Calculated properties

r2SCAN run on Mn₆AlGe (C2/m, no. 12) finished: volumetric mass density = 6.33 g/cc, energy above the lowest-energy combination of other phases = 5 meV per atom, atomization energy per atom = 3.52 eV/atom, Fermi-level density of states = 0.64 per eV per atom
r2SCAN run on Ca₃Al₂O₆ (0 0 1) surface (I4/mmm, no. 139) finished: adsorption energy for H₂O bound to a cationic metal or metalloid centre = -0.88 eV, adsorption energy for NH₃ bound to a cationic metal or metalloid centre = -0.66 eV, cation-site adsorption energy of H₂O relative to that of NH₃ = -0.22 eV